Calculated properties

vacancy-compensated Lu-doped ZrO2 in the antipolar Pbca structure, 6.25% Lu on cation sites, 1.56% V_O on O sites, σ = 0, single SQS configuration, Zr30Lu2O63 by r²SCAN+rVV10 (remark: not checked against measurements) => energy relative to the polar Pca21 phase -9.7 meV per formula unit
antipolar orthorhombic (Pbca) Hf0.5Zr0.5O2 with Sn on 12.5% of the cation sites, stress-free, one quasi-random Hf14Zr14Sn4O64 cell by DFT-PBEsol (remark: not checked against measurements) => energy relative to the polar Pca21 phase -10.6 meV per formula unit
tetragonal (P42/nmc) Hf0.5Zr0.5O2 with Al on 6.25% of the cation sites, Ga on 6.25% of the cation sites and compensating vacancies on 3.12% of the O sites, stress-free, one quasi-random Hf14Zr14Al2Ga2O62 cell by DFT (LDA) (remark: the same calculation in r2SCAN+rVV10 missed its lab check; the polar phase is strongly distorted; the tetragonal cell is distorted, and is tetragonal only on average) => energy relative to the polar Pca21 phase -36.5 meV per formula unit
Al,Ta co-doped antipolar orthorhombic Pbca HfO2 with 6.25% Al and 6.25% Ta on the cation sites, σ = 0, single SQS configuration, Hf28Al2Ta2O64 by HSE06 on r²SCAN+rVV10 geometries (remark: not checked against measurements) => energy relative to the polar Pca21 phase 9.4 meV per formula unit
co-substituted antipolar Pbca-HfO2 with Sc at a cation fraction of 6.25% and F at an anion fraction of 3.12%, σ = 0, single SQS configuration, Hf30Sc2O62F2 by DFT (r2SCAN) (remark: not checked against measurements) => energy relative to the polar Pca21 phase -14.5 meV per formula unit
antipolar orthorhombic (Pbca) Hf0.75Zr0.25O2 with uncompensated vacancies on 3.12% of the O sites, stress-free, one quasi-random Hf24Zr8O62 cell by DFT-PBEsol (remark: not checked against measurements) => energy relative to the polar Pca21 phase -17.7 meV per formula unit
charge-compensated Sc-doped HfO2, space group Pbcn (No. 60), 12.5% cation-site doping, 3.12% of O sites vacant, σ = 0, single SQS configuration, Hf28Sc4O62 by DFT (r2SCAN) (remark: not checked against measurements) => energy relative to the polar Pca21 phase 45.6 meV per formula unit
samarium-doped Hf0.5Zr0.5O2, monoclinic P21/c polymorph, 18.8% cation-site substitution, 4.69% of O sites vacant as compensation, σ = 0, single SQS configuration, Hf13Zr13Sm6O61 by r²SCAN+rVV10 (remark: not checked against measurements; the polar phase is strongly distorted; a more distorted form of the stress-free polar phase is lower) => energy relative to the polar Pca21 phase -4.4 meV per formula unit
lanthanum and niobium co-doped tetragonal-phase HfO2 (P42/nmc), at 6.25% and 6.25% of cation sites, respectively, σ = 0, single SQS configuration, Hf28La2Nb2O64 by r²SCAN+rVV10 (remark: this method missed its lab check; the tetragonal cell is distorted, and is tetragonal only on average) => energy relative to the polar Pca21 phase 38.3 meV per formula unit
monoclinic ZrO2 of space group P21/c doped with Ta at a 12.5% cation-site fraction and N at a 6.25% anion-site fraction, σ = 0, single SQS configuration, Zr28Ta4O60N4 by DFT (r2SCAN) (remark: not checked against measurements) => energy relative to the polar Pca21 phase -62.3 meV per formula unit
tetragonal P42/nmc phase of Hf0.25Zr0.75O2 with 3.12% of the O sublattice left vacant without charge compensation, σ = 0, single SQS configuration, Zr24Hf8O62 by r²SCAN+rVV10 (remark: this method missed its lab check) => energy relative to the polar Pca21 phase 31.3 meV per formula unit
monoclinic (P21/c) ZrO2 where Al and Ti occupy 12.5% and 6.25% of the cation sites and compensating vacancies occupy 3.12% of the O sites, σ = 0, single SQS configuration, Zr26Al4Ti2O62 by HSE06 on r²SCAN+rVV10 geometries (remark: not checked against measurements) => energy relative to the polar Pca21 phase -68.5 meV per formula unit
lanthanum and tantalum co-doped tetragonal-phase HfO2 (P42/nmc), at 3.12% and 3.12% of cation sites, respectively, σ = 0, single SQS configuration, Hf30LaTaO64 by DFT-PBEsol (remark: the same calculation in r2SCAN+rVV10 missed its lab check; the tetragonal cell is distorted, and is tetragonal only on average) => energy relative to the polar Pca21 phase 61.0 meV per formula unit
scandium and niobium co-doped tetragonal-phase ZrO2 (P42/nmc), at 6.25% and 6.25% of cation sites, respectively, σ = 0, single SQS configuration, Zr28Sc2Nb2O64 by DFT (r2SCAN) (remark: the same calculation in r2SCAN+rVV10 missed its lab check) => energy relative to the polar Pca21 phase 29.3 meV per formula unit
antipolar orthorhombic ZrO2 (space group Pbca) with substitutional silicon at 3.12% of cation sites and charge-uncompensated vacancies at 1.56% of O sites, σ = 0, single SQS configuration, Zr31SiO63 by DFT (LDA) (remark: not checked against measurements) => energy relative to the polar Pca21 phase 1.1 meV per formula unit
non-polar orthorhombic (Pbcn) Hf0.75Zr0.25O2 with uncompensated vacancies on 1.56% of the O sites, σ = 0, single SQS configuration, Hf24Zr8O63 by DFT-PBEsol (remark: not checked against measurements) => energy relative to the polar Pca21 phase 92.8 meV per formula unit
tetragonal Hf0.5Zr0.5O2:Ge (P42/nmc, Ge at 6.25% of cations), σ = 0, single SQS configuration, Hf15Zr15Ge2O64 by HSE06 on r²SCAN+rVV10 geometries (remark: the same calculation in r2SCAN+rVV10 missed its lab check) => energy relative to the polar Pca21 phase 2.7 meV per formula unit
tetragonal (P42/nmc) HfO2 with Zr on 75% of the cation sites, with the dopants filling adjacent cation planes in turn, normal to the polar phase's a axis, stress-free, Zr24Hf8O64 cell by HSE06 on r²SCAN+rVV10 geometries (remark: the same calculation in r2SCAN+rVV10 missed its lab check) => energy relative to the polar Pca21 phase 42.8 meV per formula unit
antimony-doped Hf0.5Zr0.5O2, monoclinic P21/c polymorph, 12.5% cation-site substitution, 3.12% of O sites vacant as compensation, σ = 0, single SQS configuration, Hf14Zr14Sb4O62 by r²SCAN+rVV10 (remark: not checked against measurements) => energy relative to the polar Pca21 phase -18.9 meV per formula unit
vacancy-compensated Mn-doped Hf0.5Zr0.5O2 in the antipolar Pbca structure, 6.25% Mn on cation sites, 3.12% V_O on O sites, σ = 0, single SQS configuration, Hf15Zr15Mn2O62 by HSE06 on r²SCAN+rVV10 geometries (remark: not checked against measurements) => energy relative to the polar Pca21 phase -9.6 meV per formula unit
monoclinic (P21/c) Hf0.5Zr0.5O2 where Y and Gd occupy 3.12% and 3.12% of the cation sites and compensating vacancies occupy 1.56% of the O sites, σ = 0, single SQS configuration, Hf15Zr15YGdO63 by r²SCAN+rVV10 (remark: not checked against measurements) => energy relative to the polar Pca21 phase -24.9 meV per formula unit
Pbcn Hf0.25Zr0.75O2, σ = 0, single SQS configuration, Zr24Hf8O64 by r²SCAN+rVV10 (remark: not checked against measurements) => energy relative to the polar Pca21 phase 98.7 meV per formula unit
gallium-doped ZrO2, monoclinic P21/c polymorph, 12.5% cation-site substitution, 3.12% of O sites vacant as compensation, σ = 0, single SQS configuration, Zr28Ga4O62 by r²SCAN+rVV10 (remark: not checked against measurements; the polar phase is strongly distorted) => energy relative to the polar Pca21 phase -8.9 meV per formula unit
co-substituted antipolar Pbca-Hf0.5Zr0.5O2 with La at a cation fraction of 12.5% and F at an anion fraction of 6.25%, σ = 0, single SQS configuration, Hf14Zr14La4O60F4 by DFT (r2SCAN) (remark: not checked against measurements) => energy relative to the polar Pca21 phase -1.3 meV per formula unit
vacancy-compensated Lu-doped Hf0.5Zr0.5O2 in the antipolar Pbca structure, 18.8% Lu on cation sites, 4.69% V_O on O sites, σ = 0, single SQS configuration, Hf13Zr13Lu6O61 by DFT (r2SCAN) (remark: not checked against measurements; the polar phase is strongly distorted; a more distorted form of the stress-free antipolar phase is lower) => energy relative to the polar Pca21 phase -13.9 meV per formula unit
vacancy-compensated Sc-doped Hf0.5Zr0.5O2 in the antipolar Pbca structure, 6.25% Sc on cation sites, 1.56% V_O on O sites, σ = 0, single SQS configuration, Hf15Zr15Sc2O63 by DFT (r2SCAN) (remark: not checked against measurements) => energy relative to the polar Pca21 phase -10.3 meV per formula unit
antipolar orthorhombic (Pbca) HfO2 with Y on 3.12% of the cation sites, Sc on 3.12% of the cation sites and compensating vacancies on 1.56% of the O sites, stress-free, one quasi-random Hf30YScO63 cell by r²SCAN+rVV10 (remark: not checked against measurements) => energy relative to the polar Pca21 phase -15.0 meV per formula unit
antipolar orthorhombic ZrO2 (space group Pbca) with substitutional germanium at 3.12% of cation sites and charge-uncompensated vacancies at 3.12% of O sites, σ = 0, single SQS configuration, Zr31GeO62 by DFT-PBEsol (remark: not checked against measurements) => energy relative to the polar Pca21 phase -0.2 meV per formula unit
monoclinic (P21/c) Hf0.5Zr0.5O2 with Sn on 6.25% of the cation sites and uncompensated vacancies on 3.12% of the O sites, stress-free, one quasi-random Hf15Zr15Sn2O62 cell by DFT (r2SCAN) (remark: not checked against measurements) => energy relative to the polar Pca21 phase -33.1 meV per formula unit
monoclinic (P21/c) HfO2 with In on 6.25% of the cation sites and compensating vacancies on 1.56% of the O sites, stress-free, one quasi-random Hf30In2O63 cell by r²SCAN+rVV10 (remark: not checked against measurements) => energy relative to the polar Pca21 phase -42.6 meV per formula unit
lanthanum and tantalum co-doped tetragonal-phase Hf0.5Zr0.5O2 (P42/nmc), at 6.25% and 6.25% of cation sites, respectively, σ = 0, single SQS configuration, Hf14Zr14La2Ta2O64 by DFT (LDA) (remark: the same calculation in r2SCAN+rVV10 missed its lab check) => energy relative to the polar Pca21 phase 13.9 meV per formula unit
co-substituted antipolar Pbca-Hf0.5Zr0.5O2 with Ta at a cation fraction of 6.25% and N at an anion fraction of 3.12%, σ = 0, single SQS configuration, Hf15Zr15Ta2O62N2 by HSE06 on r²SCAN+rVV10 geometries (remark: not checked against measurements) => energy relative to the polar Pca21 phase -8.8 meV per formula unit